Calculated properties

[r2SCAN] CsTa3TeSe2S3 [Amm2, #38]: G = 18 GPa, modulus of elasticity = 47 GPa